We ran MACE-MPA-0 (machine-learned potential) on the (010) surface plane of Pb₂O₃ (Cmcm, No. 63) (11.1 Å thick) and found that its surface energy is 0.28 J/m².
Experimentally, Cu (Fm-3m) has a mean surface energy of 1.65 J/m² (solid-vapour). We ran DFT-PBE on the (10-10) surface plane of hcp Cu (10.9 Å thick) (remark: doubtful: it includes the strain energy of another functional's geometry) and found that its surface energy is 1.75 J/m².
We ran optB88-vdW on the (110) surface plane of MnFePdNi (P4mm, No. 99) (3.8 Å thick) (remark: doubtful: it includes the strain energy of another functional's geometry) and found that its surface energy is 2.06 J/m².
When TiO2 (rutile, P42/mnm) is measured, the mean surface energy is 2.2 J/m² (anhydrous surface). We ran DFT (LDA) on the (10-11) surface of TiO2 (P3121) (7.8 Å film) (remark: doubtful: it includes the strain energy of another functional's geometry) and found that its surface energy is 0.28 J/m².
When the (100) surface of Sc3GaN4 (I4/mmm) (6.7 Å film) is calculated with DFT-r2SCAN, the surface energy is 1.22 J/m².
We ran SevenNet-0 (machine-learned potential) on the (11-20) surface plane of Ca₂NF (R-3m, No. 166) (7.1 Å thick) and found that its surface energy is 0.92 J/m².
When the (010) surface plane of PtNiGe₂ (P2₁/c, No. 14) (8.9 Å thick) is calculated with DFT-PBE (remark: doubtful: it includes the strain energy of another functional's geometry), the surface energy is 1.02 J/m².
We ran DFT (LDA) on the (11-20) surface plane of Na₂PdC₂ (P-3m1, No. 164) (4.5 Å thick) (remark: doubtful: it includes the strain energy of another functional's geometry) and found that its surface energy is 0.46 J/m².
We ran DFT-PBE on the (100) surface plane of YZnAsO (P4/nmm, No. 129) (7.9 Å thick) and found that its surface energy is 0.84 J/m².
We ran DFT-PBE on the (010) surface plane of Na₂Au₂PbGe (Cm, No. 8) (9.3 Å thick) and found that its surface energy is 0.48 J/m².
When the (11-20) surface plane of L11 CoPt (4.1 Å thick) is calculated with PET-OMat-S (machine-learned potential), the surface energy is 2.09 J/m².
We ran PET-MAD-S 1.6 (machine-learned potential) on the (11-20) surface plane of Cs₂HF (R-3m, No. 166) (4.4 Å thick) and found that its surface energy is 0.21 J/m².
We ran CHGNet 0.3.0 (machine-learned potential) on the (100) surface plane of NiCu (C2/m, No. 12) (13.6 Å thick) and found that its surface energy is 1.58 J/m².
When the (11-20) surface plane of LiAgH₃ (R3c, No. 161) (10.0 Å thick) is calculated with MACE-MPA-0 (machine-learned potential), the surface energy is 0.27 J/m².
We ran DFT (LDA) on the (001) surface plane of Ru (Fm-3m, No. 225) (5.6 Å thick) and found that its surface energy is 3.70 J/m².
We ran DFT-PBEsol on the (010) surface plane of Zr₄CrN₅ (Immm, No. 71) (9.0 Å thick) and found that its surface energy is 1.43 J/m².